DFT results

ScFePd6 (P4/mmm), elements: metals by r2SCAN -> formation energy E_f of the most favorable swap defect between two different elements 0.01 eV
hexagonal Hf3NaN4 (#194) by PBEsol -> formation energy per atom -1.6 eV per atom
HfRhCu2 (I4/mmm) by r2SCAN -> density 11.93 g/cm^3, decomposition energy (negative if stable) -5 meV per atom, cohesive energy (E_coh) 5.38 eV per atom, density of states at the Fermi level 0.32 per eV per atom
trigonal In3CdSr2 (#156) by r2SCAN+rVV10 -> density 5.99 g/cm^3, decomposition energy (negative if stable) 28 meV per atom, cohesive energy (E_coh) 2.74 eV per atom, density of states at the Fermi level 0.52 per eV per atom
cubic MnSrNaH6 (#216), (110) surface by r2SCAN -> E_vac − E_VBM 3.3 eV
triclinic GeTe3 (#1) by r2SCAN+rVV10 -> formation energy per atom 0.0 eV per atom
monoclinic Sn2Zn2Sb3As (#5) by RPBE (remark: relaxed again to a volume 9% larger than its try's) -> RPBE ΔE_ads(*H) 0.42 eV
perovskite lanthanum indate by r2SCAN -> clamped-ion permittivity ε∞ computed with the r2SCAN functional 4.48